Calculated properties

Compound & System & Theory & Remark & Result \\
\hline
TS geometry for migration of atomic fluorine into the IrSi(011) surface terminated by Si & b < a < c, 1.3 × 10¹⁴ cm⁻² F, between the most stable sites down to 2.15 Å and from 2.15 to 4.3 Å below the surface & rev-vdW-DF2 & a whole plane shifted sideways, so it may depend on the slab's size & vertical position of F above the clean surface's outermost atoms -2.86 Å; d_min(F–Si) 1.71 Å; net charge on fluorine (Bader partitioning) -0.86 e \\
atomic F on the Ru/Si-terminated CsCl-type RuSi(110) surface & 1.4 F atoms/nm², most stable site & rev-vdW-DF2 & - & vertical position of F above the clean surface's outermost atoms 2.23 Å; d_min(F–Si) 1.65 Å; net charge on fluorine (Bader partitioning) -0.85 e \\
subsurface interstitial F under the Si-terminated PtSi(011) surface & axes b < a < c, the most weakly bound atom of an adsorbed layer of 10.1 F atoms/nm² (8 per cell), with the others left on the surface, most stable site up to 2.37 Å deep & rev-vdW-DF2 & the layer reconstructs the surface, and other reconstructions may be lower; metastable, as a structure with a displaced host atom lies lower & vertical position of F above the clean surface's outermost atoms -2.46 Å; d_min(F–Si) 1.75 Å; d(F–F) to the nearest other atom of the adlayer 4.58 Å; net charge on fluorine (Bader partitioning) -0.86 e \\